Calculated properties

r²SCAN+rVV10 gives monoclinic SbSe2Tl [P21/c] a net magnetic moment μ of 0.00 Bohr magnetons per atom.
r²SCAN+rVV10 gives tetragonal Au2BaO4 [I41/a] a net magnetic moment μ of 0.00 Bohr magnetons per atom.
DFT-r2SCAN gives tetragonal As2Fe2Sr [I4/mmm] a net magnetic moment μ of 0.00 Bohr magnetons per atom.
LAK predicts that rhombohedral Ba3Cs4Mg10P10 [R-3m] has a net magnetic moment μ of 0.00 Bohr magnetons per atom.
r²SCAN+rVV10 gives trigonal HfP2S2 [P-3m1] a net magnetic moment μ of 0.00 Bohr magnetons per atom.
r²SCAN+D4 gives tetragonal Br2Pt2Se [I-4m2] a net magnetic moment μ of 0.00 Bohr magnetons per atom.
DFT-r2SCAN predicts that orthorhombic AuF7Mg [Imma] has a net magnetic moment μ of 0.00 Bohr magnetons per atom.
DFT-r2SCAN predicts that rhombohedral AcGaGdIr3 [R3m] (remark: the magnetic order is undecided) has a net magnetic moment μ of 1.18 Bohr magnetons per atom.